DFT results

formula, symmetry, system, method, mass density [g cm⁻³], average distance from each atom to its closest neighbor [angstrom], smallest first-neighbour distance of zirconium [angstrom], distance from zirconium to the furthest atom in its first coordination sphere [angstrom], strain perpendicular to the (001) plane [%]
cubic LiZrPtGa, "F-43m, #216", (001)-plane biaxial strain: +3%, DFT-r2SCAN, 9.355, 2.758, 2.758, 2.758, -3.204